Computed values

PBEsol run on PdMgSr (100) surface in Pnma, t_film = 11.3 Å finished: density of states within about 0.2 eV of the Fermi energy = 0.512 states/eV per atom
rev-vdW-DF2 run on Pt2Te3 in R-3c, Au-on-Pt substitution, site fraction 1/12 finished: density of states within about 0.4 eV of the Fermi energy = 0.479 states/eV per atom
HSE06 run on TiV2Ir in P42/mmc, neutral Ti vacancy, 32-atom cell, from the pure elements (remark: doubtful: it includes the strain energy of another functional's geometry) finished: formation energy E_f = 2.5 eV
r2SCAN run on Mo3Zr2Ge4 in P2_1/c finished: average volume per atom = 17 Å³ per atom